First-principles data

crystal; space group; system; method; proportion of heat-carrying phonon scattering due to four-phonon interactions in an r2SCAN BTE calculation at room temperature [%]; r2SCAN BTE mean free path Λ_50 at 50% thermal conductivity accumulation at room temperature [nm]
Ti5Al2CN2; R3m, #160; temperature: 300; r2SCAN meta-GGA; 8.8; 44.5